compound; symmetry; system; theory; remark; result
Ga2Al3P2As3; Imm2; (100) surface, 4.0 Å film; PBE+D3; -; ionization potential 5.29 eV
tetragonal Pt2GeSi; P4mm, No. 99; neutral Si on the Ge site (Si_Ge), 32-site supercell; DFT-PBEsol; -; density of states within about 0.4 eV of the Fermi level 0.188 states/eV per atom
chalcopyrite ZnGeAs2; -; Se at the As position (Se_As), 1/16 substitution; DFT-PBE; -; "lattice constant a 5.778 Å; lattice constant c 11.39 Å; mean distance from the doped site to its 4 nearest neighbours 2.579 Å; change in volume per atom 1.121 %"
Sb2SeS2; -; 2D sheet; DFT-PBE; doubtful; electron affinity 4.22 eV
MgZnSn4O10; Amm2; N substituting for O (next to 3 Sn and 1 Zn), 10% N; DFT-r2SCAN; doubtful; largest spin moment on one atom 0.569 μB
trigonal ZnHgSeTe; P3m1, No. 156; -; vdW-DF-cx; doubtful: it includes the strain energy of another functional's geometry; energy of formation -0.27 eV per atom
(1 1 0) orthorhombic CuPt3 surface; Pmmm, No. 47; 9.0-Å-thick slab; WC; -; density of states within about 0.2 eV of the Fermi level 1.296 states/eV per atom
trigonal Ti2ZrHfS8; P3m1, No. 156; neutral interstitial H atom (H_i), supercell size: 36 atoms, reference: pure elements; DFT (LDA); doubtful: it includes the strain energy of another functional's geometry; defect formation energy -0.25 eV